| Compound | Symmetry | Theory | Remark | ΔHf [eV/atom] |
|---|---|---|---|---|
| LuSc2Co3C6 | C2 | DFT-r2SCAN | - | -0.43 |
| Hf4AgCu | P4/mmm | DFT-PBEsol | - | -0.15 |
| Ge5S2Te3 | Cm | TPSS | doubtful: it includes the strain energy of another functional's geometry | -0.15 |
| LaYS2 | P4/mmm | DFT-PBEsol | - | -2.16 |
| Bi6WO12 | R-3 | r²SCAN+D3(BJ) | doubtful: it includes the strain energy of another functional's geometry | -1.57 |
| Be2SnGeP2As2 | C2 | DFT-PBEsol | - | -0.19 |
| NaGaSi | P63/mmc | DFT-r2SCAN | - | -0.14 |
| SrYAu2Ga2 | P-3m1 | WC | doubtful: it includes the strain energy of another functional's geometry | -0.80 |
| Zr3S5Te | P3m1 | optPBE-vdW | - | -1.60 |
| ScCdAu4 | F-43m | DFT-HSE06 | - | -0.33 |
| ordered CdS0.5Se0.25Te0.25 | R3m | DFT-PBEsol | - | -0.53 |
| ZrHf2C2 | Immm | DFT-PBEsol | - | -0.82 |